Calculated properties

## one Na atom on a free-standing 1H-MoTe2 sheet with an O impurity on one Te site of the upper surface
r²SCAN+rVV10 results
remark: this method missed its lab check; a lower path may be missing
energy relative to the free atom (at the transition state for passing through): 2.33 eV
energy relative to bulk Na (at the transition state for passing through): 3.46 eV
energy relative to an adatom on the pristine sheet (at the transition state for passing through): 3.44 eV